Calculated properties

## CaAg2ZnF8 (#12)
PET-MAD-S 1.6 (machine-learned potential) results
minimum optical phonon frequency ω_min at the Γ point (imaginary modes negative): 40.14 cm-1

## Sc4Au3Sn (#166), Zn atom occupying a Sn lattice site, 1 of 4 replaced
HSEsol results
density of states N(E) averaged over approximately EF ± 0.4 eV: 0.483 states/eV per atom